When beta-PtO2 in Pnnm (temperature: 300) is calculated with Boltzmann equation in PET-MAD, on a structure that the potential relaxed and DFT didn't, the directionally averaged lattice contribution to the thermal conductivity at 300 K (MLFF + BTE) is 54.10 W/m·K, the MLIP-BTE lattice thermal conductivity κ_L in the best-conducting direction at 300 K is 76.73 W/m·K, the lowest directional lattice thermal conductivity at 300 K from the Boltzmann transport equation with a machine-learning interatomic potential is 42.48 W/m·K, the ratio of maximum to minimum directional lattice thermal conductivity at 300 K from the Boltzmann transport equation with a machine learning interatomic potential is 1.81, the directionally averaged lattice thermal conductivity κ_L of the isotopically pure crystal at 300 K from the phonon BTE with an ML potential is 54.94 W/m·K and the mode-averaged relative phonon linewidth ⟨Γ/ω⟩ (MLFF + BTE, 300 K) is 0.5 %.